DFT results

crystal & space group & system & method & result \\
\hline
hafnium tin oxide HfSn$_3$O$_8$ & Amm2 & - & PBE0@PBE & calculated minimum direct band gap 3.987 eV \\
WMoO4 & Cmmm & - & DFT (PBEsol) & formation energy from the elements -2.01 eV per atom \\
MgTi4O8 & R-3m & +0.5% biaxial strain in the (0001) plane & DFT (PBEsol) & unit cell dimension a 5.985 Å; cell length c 14.03 Å; D$_{calc}$ 3.936 g/cc; mean NN distance 1.999 Å; shortest center-to-vertex distance in the Mg coordination polyhedron 2.145 Å; distance from Mg to its farthest first-shell neighbor 2.145 Å \\
hafnium titanium oxide Hf$_2$TiO$_6$ & I4/mmm & at 4 GPa & PET-OMAD-S (machine-learned potential) & volume per atom 10.0 A^3/atom \\